Simulation summary

adsorbate-free Pd(111) surface, ordered monolayer of the thiol C4H10S (R-SH → RS* + ½ H2, R = butyl), packing density 5.09 molecules/nm², 1 per supercell
functional: BEEF-vdW on rev-vdW-DF2 geometries
remark: this kind of calculation missed its lab check; r2SCAN+rVV10's magnetism here may be an artefact; such changes were mostly too negative
ΔΦ: -1.56 eV

zincblende GaP, Sb dopant on a Ga site (Sb$_{\mathrm{Ga}}$), lowest-energy configuration for each charge state
functional: DD-r2SCAN
remark: not checked against measurements
(+2/+1) thermodynamic transition level above the valence band edge: 1.03 eV
d(E$_{T}$ − E$_{V}$)/dp, +2/+1 level: 13 meV/GPa
linear pressure coefficient of E$_{CBM}$ − ε(+2/+1): -31 meV/GPa

MoP (space group No. 187), migration of the Zn interstitial
functional: r²SCAN
net Bader charge of the Zn atom in the transition state: 0.12 e
magnetic moment of Zn at the transition state: 0 μB
saddle-point relaxation volume: 15.2 Å^3
d$_{min}$(Zn-P) at the TS: 2.24 Å
d$_{min}$(Zn-Mo) at the TS: 2.39 Å

bare Cu(111) slab, C atom (in CH3; bonded to 3 H, and to 3 Cu of the surface; one of 2 alike) of the adsorbed product of the step AlMe2* → AlMe* + Me* (earlier: AlMe3 monomer dissociates at its bond to Me), surface coverage 1.14 nm⁻²
functional: r2SCAN ΔSCF on r2SCAN+rVV10 geometries
remark: its lab check passed, but had no case like this; the product may have lower forms
C 1s core-level binding energy relative to E$_{F}$ (calibrated against one experimental peak): 283.70 eV